Crystal  Symmetry  Case  Functional  Remark  Result
Sc3IrGe3  Pnma  193Ir Mössbauer spectrum  r²SCAN  -  chemical isomer shift of Ir relative to iridium metal -0.16 mm/s
Pd1 Rh2 Te6  P-31m  -  r²SCAN+rVV10  -  DOS at E_F with SOC 0.40 per eV per atom
Ba1 Cs2 Np2 S7  I4/mmm  -  r²SCAN+rVV10  -  mean Cs Bader volume 38.7 Å3; mean Ba Bader volume 28.1 Å3; mean Np Bader volume 17.8 Å3; mean S Bader volume 31.7 Å3
Am1 S1  Fm-3m  -  r²SCAN  -  interband part of Im ε(ω) at a photon energy of 0.5 eV 20; interband part of Im ε(ω) at a photon energy of 0.75 eV 13; interband part of Im ε(ω) at a photon energy of 1 eV 9.1; interband part of Im ε(ω) at a photon energy of 1.25 eV 8.0; interband part of Im ε(ω) at a photon energy of 1.5 eV 12; interband part of Im ε(ω) at a photon energy of 2 eV 6.7
Sc2Ir5GeB2  P4/mbm  -  r²SCAN  -  shear modulus 124 GPa; modulus of elasticity in tension 320 GPa; negative ratio of transverse to axial strain 0.29; crystal density 14.2 g cm⁻³; B 253 GPa; universal anisotropy factor A_U 0.06
Hf1 Ru3 Zr2  P4/mmm  -  r²SCAN  -  first-neighbor distance r(Hf–Ru) 2.80 Å; first-neighbor distance r(Zr–Ru) 2.82 Å
YCo2RuGa4  R-3m  -  r²SCAN  -  ρ × λ (worst axis) 61.8 ×10⁻¹⁶ Ω m²
Al3 Pd1 Si2 Zr3  P-62m  -  r²SCAN  -  Si 3p PDOS per atom integrated over occupied states 3.0; DOS-weighted average of E − E_F over occupied Si 3p states -3.71 eV
Al2 Cu8 Ga1  C2/m  -  r²SCAN  metallic, and in good metals electrons carry most of the heat  bulk/shear modulus ratio 3.05; longitudinal speed of sound 5.21 km/s; shear-wave speed c_s 2.49 km/s; Debye velocity 2.80 km/s; Θ_D 362 K; minimum lattice thermal conductivity 1.1 W/mK
Ir1 Mg1 Rh1 Sc1  F-43m  -  r²SCAN  -  Sc 3d PDOS at E_F (states/eV/Sc atom) 0.33; Rh 4d PDOS at E_F (states/eV/Rh atom) 0.36; Ir 5d PDOS at E_F (states/eV/Ir atom) 0.34
Ce2 Fe2 O5 S2  I4/mmm  -  r²SCAN  -  maximum spin moment within an atomic sphere 3.48 μB
Al1 As3 Ca3  Cmce  -  r²SCAN+rVV10  -  mean atoms-in-molecules (AIM) charge on Ca 1.44 e; mean atoms-in-molecules (AIM) charge on Al 1.97 e; mean atoms-in-molecules (AIM) charge on As -2.10 e
C10H10Cl2N2OS  P-1  -  r²SCAN+rVV10  -  first-neighbor distance r(H–N) 1.03 Å; first-neighbor distance r(C–H) 1.08 Å; first-neighbor distance r(C–O) 1.23 Å; first-neighbor distance r(C–N) 1.34 Å; minimum C–C interatomic distance 1.38 Å; first-neighbor distance r(C–S) 1.67 Å
Pd6PtGa  P4/mmm  -  r²SCAN  -  Pd 4d PDOS at E_F (states/eV/Pd atom) 1.06; Pt 5d PDOS at E_F (states/eV/Pt atom) 1.06; Ga 4s PDOS at E_F (states/eV/Ga atom) 0.046; Ga 4p PDOS at E_F (states/eV/Ga atom) 0.17
Cu1 Ge1 S7 Y3  P6_3  -  r²SCAN  -  mean atoms-in-molecules (AIM) charge on Y 2.05 e; mean atoms-in-molecules (AIM) charge on Cu 0.38 e; mean atoms-in-molecules (AIM) charge on Ge 1.44 e; mean atoms-in-molecules (AIM) charge on S -1.14 e
CsMnFe2Br8  Cm  -  r²SCAN+U+rVV10 shifted to the HSE06 gap  -  calculated absorption edge offset above E_g 0.22 eV; direct absorption onset at α = 10 μm⁻¹ 2.83 eV; direct-transition absorption coefficient α(589 nm) 0.00 per μm; ideal solar cell efficiency for a 0.5 μm thick absorber with direct absorption only 20.7 %